r2SCAN+rVV10 predicts that Br2 Cl2 Rb2 Sn1 in I4/mmm has a hole mass (in the ab plane) of 0.14 m_e.

r2SCAN+U predicts that Fe1 K1 O8 Se2 in R-3 has a hole mass (in the ab plane) of 9.7 m_e and a hole mass (along c) of 4.2 m_e.

r²SCAN predicts that KHoW2O8 in C2/c has a hole mass (at 17° from the normal to the ab plane) of 3.4 m_e, a hole mass (at 17° from a) of 4.5 m_e and a hole mass (along b) of 28 m_e.

r²SCAN predicts that Cr1 Cs1 O8 Te2 in P-3 has a hole mass (in the ab plane) of 11 m_e.